| formula | space group | case | theory | remark | result |
|---|---|---|---|---|---|
| beta-Si3N4 | - | H interstitial, in the lowest form on its migration path | HSE06 | not checked against measurements | trace of the relaxation volume tensor for q = -1, E_F at the VBM 4.2 Å³; relaxation volume for q = -1, E_F at the CBM 2.0 Å³ |
| cassiterite (SnO2) | - | Ga interstitial, in the lowest form on its migration path | HSE06 | not checked against measurements | trace of the relaxation volume tensor for q = +3, E_F at the VBM 10.2 Å³; relaxation volume for q = +3, E_F at the CBM 36.6 Å³ |
| InGaZnO4 | P2/m | vacancy of O, with its cations ordered, in its lowest form at each charge | r2SCAN | not checked against measurements | relaxation volume in charge state 0 -5.1 Å³; formation energy sensitivity to equibiaxial tensile strain in the (001) plane for the defect with charge 0, ∂E_form/∂ε 138 meV/%; ∂E_form/∂ε for [100] uniaxial loading with free lateral relaxation, tensile strain positive, charge 0 45 meV/% |
| CsCl-type AlNi | - | Zr-for-Al substitution | PBEsol | not checked against measurements | trace of the relaxation volume tensor 9.8 Å³; rate of change of formation energy with (001) in-plane biaxial tensile strain -73 meV/%; ∂E_form/∂ε for [100] uniaxial loading with free lateral relaxation, tensile strain positive -22 meV/% |
| cubic GaP | - | Cl-for-P substitution, in its lowest form at each charge | DD-r2SCAN | not checked against measurements | trace of the relaxation volume tensor for q = +2, E_F at the VBM 12.5 Å³; relaxation volume for q = +2, E_F at the CBM 6.8 Å³; strain derivative of the defect formation energy, dE_f/dε, for biaxial tension in the (001) plane, q = +2, E_F at the VBM -81 meV/%; linear coefficient of E_f(ε) for uniaxial stress in the [110] direction, ε > 0 in tension, charge state +2, ε_F at the VBM -40 meV/% |
| alpha-quartz SiO2 | P3221 | C on Si's site next to interstitial O, in its lowest form at each charge | r2SCAN | not checked against measurements | trace of the relaxation volume tensor for q = +1, E_F at the VBM -5.0 Å³; relaxation volume for q = +1, E_F at the CBM 9.9 Å³ |
| β-Ga2O3 | - | O-Al pair (O_{i}–Al_{Ga}), in its lowest form at each charge | r2SCAN | not checked against measurements | relaxation volume in charge state 0 5.0 Å³; formation energy sensitivity to equibiaxial tensile strain in the (001) plane for the defect with charge 0, ∂E_form/∂ε -92 meV/%; ∂E_form/∂ε for [100] uniaxial loading with free lateral relaxation, tensile strain positive, charge 0 15 meV/% |
| 4H-SiC | P63mc | interstitial Sn, in the lowest form on its migration path | PBEsol | depends on the cell's size; not checked against measurements | relaxation volume in charge state 0 24.5 Å³ |